DFT results

Ru(tmm)(CO)3 adsorbed on Ru(10-15) precovered with 2.4 tmm per nm², 1.69 nm² cell, tmm: trimethylenemethane / rev-vdW-DF2 (remark: this method missed its lab check on clean surfaces; a ligand is bound by another atom than usual; it may split as it lands) / ΔΔE_ads vs. clean surface (positive = weaker binding): 1.49 eV
1,3-cyclohexadiene adsorbed on Mo(110) precovered with 2.9 (CH₃)₃CN per nm², 1.75 nm² cell, chd: 1,3-cyclohexadiene / optB88-vdW//rev-vdW-DF2 (remark: the same calculation in rev-vdW-DF2 missed its lab check on clean surfaces; the clean surface's cell may differ in width) / ΔΔE_ads vs. clean surface (positive = weaker binding): 1.23 eV